Computed values

compound & symmetry & functional & remark & energy of mixing from HfN and InN in the Fm-3m structure [meV/atom] \\
\hline
cubic hafnium indium nitride (HfIn$_{3}$N$_{4}$) & Pm$\bar{3}$m & BLYP & doubtful: it includes the strain energy of another functional's geometry & 95.15 \\